Simulation summary

formula  symmetry  case  theory  remark  relaxation energy (charge -2, from the geometry of charge -1) [eV]  Huang Rhys factor (charge -2, from the geometry of charge -1)
monoclinic HfO2  P21/c  F on O's site next to interstitial H, on the O site with 3 Hf neighbours at a mean 2.08 Å, net spin 1 μB at charge -1 and 0 μB at charge -2, in a metastable form at charge -2  DFT-HSE06  one charge is never the lowest (negative U); one charge would lose its carrier to a band; from an extrapolated curve; such values missed their lab check  0.64  16